Computed values

Calculations on Zn substituting for As in tetragonal SnRh<sub>2</sub>BaAs [I4mm, tetragonal] (1 out of 5) with PET-OMat-S (machine-learned potential) yield a substitution energy E<sub>sub</sub> of 1.27 eV.
With PET-OMAD-S (machine-learned potential), we obtain for Mg substituting for Au in CuPd6AuSn4 [P-3m1] (1 in 4) a substitution energy E<sub>sub</sub> of -1.01 eV.
Calculations on As substituting for Se (site 1 of 2) in rhombohedral InScSe<sub>2</sub> [R3m, rhombohedral] (1 out of 26) with r2SCAN yield a substitution energy E<sub>sub</sub> of 1.57 eV.
Calculations on Ag substituting for Ga in tetragonal GaPt<sub>5</sub>P [P4/mmm, tetragonal] (1 out of 4) with HSE06 yield a substitution energy E<sub>sub</sub> of 2.12 eV.
Calculations on Ge substituting for P (site 3 of 3) in rhombohedral B<sub>5</sub>P<sub>3</sub>AsSb [R3m, rhombohedral] (1 out of 12) with WC (remark: doubtful: it includes the strain energy of another functional's geometry) yield a substitution energy E<sub>sub</sub> of 1.47 eV.
Calculations on La substituting for Ba in orthorhombic Sn<sub>2</sub>PbBaO<sub>6</sub> [Pmm2, orthorhombic] (1 out of 4) with vdW-DF2 (remark: doubtful: it includes the strain energy of another functional's geometry) yield a substitution energy E<sub>sub</sub> of -2.10 eV.
Calculations on P substituting for S (site 4 of 5) in Zr2Sn2S5Se3 [P3m1] (1 in 20) with optB86b-vdW (remark: doubtful: it includes the strain energy of another functional's geometry) yield a substitution energy E<sub>sub</sub> of 2.70 eV.
Calculations on Sn substituting for Ge (4-fold site) in La2Rh4ZnGe3 [C222] (1 in 9) with PBEsol yield a substitution energy E<sub>sub</sub> of 0.24 eV.
With r2SCAN, we obtain for Hf substituting for U in tetragonal Ir<sub>2</sub>USi<sub>2</sub> [I4/mmm, tetragonal] (1 out of 6) (remark: doubtful: it includes the strain energy of another functional's geometry) a substitution energy E<sub>sub</sub> of 0.36 eV.
With r2SCAN, we obtain for Fe substituting for Mo (next to 4 S and 2 Se) in Mo3VS4Se4 [Imm2] (1 in 6) (remark: doubtful: it includes the strain energy of another functional's geometry) a substitution energy E<sub>sub</sub> of 1.80 eV.
With r2SCAN, we obtain for P substituting for Te in WC-type zirconium monotelluride (1 out of 18) a substitution energy E<sub>sub</sub> of -0.49 eV.
Calculations on O substituting for N (site 2 of 2) in trigonal Al<sub>2</sub>Hf<sub>8</sub>C<sub>3</sub>N<sub>3</sub> [P-3m1, trigonal] (1 out of 9) with TM (remark: doubtful: it includes the strain energy of another functional's geometry) yield a substitution energy E<sub>sub</sub> of -0.79 eV.